Within r²SCAN+U shifted to the HSE06 gap, monoclinic KMnCmWO$_6$ [P2$_1$, no. 4] is found to have a refractive index in the long-wavelength limit of 2.17, a high-frequency dielectric constant of 4.70, a real part of the complex refractive index at 589 nm of 2.25, an optical birefringence (λ → ∞) of 0.064, a double refraction for 589 nm light of 0.091 and an Abbe number of 18.
monoclinic KGe$_2$Se$_4$ [Cm, no. 8] was studied in r²SCAN+rVV10 shifted to the HSE06 gap, where its refractive index in the long-wavelength limit equals 2.47, its high-frequency dielectric constant equals 6.09, its real part of the complex refractive index at 589 nm equals 2.69, its optical birefringence (λ → ∞) equals 0.110, its double refraction for 589 nm light equals 0.159 and its threshold energy for direct absorption of 1 per micrometer equals 2.58 eV.